At the WC level, AsCo₂Ni₂P (Imma) (remark: doubtful: it includes the strain energy of another functional's geometry) shows a mixing energy relative to CoNiP and CoNiAs in the P4/nmm structure of 12.84 meV atom⁻¹.